[GLLB-SC] Mg2P4SiSn (space group I-4): theoretical band gap = 2.8 eV